Simulation summary

formula & symmetry & theory & electron effective mass [m_0] \\
\hline
C15H17ClN2O & P-1 & r2SCAN+rVV10 & 15.00 \\
CsScF4 & Pmmn & r2SCAN & 2.40 \\
HfAs$_8$O$_{18}$ & C2/c & r2SCAN & 2.00 \\
KCuF4 & P21/c & r2SCAN & 4.00 \\